DFT results

trigonal Mg2In7 (space group P-31m, no. 162), (0001) surface plane, 14.6 Å film by DFT-PBEsol (remark: doubtful: the k-mesh, or the interpolation on it, may be too coarse) -> density of states within about 0.2 eV of the Fermi level 0.411 states/eV per atom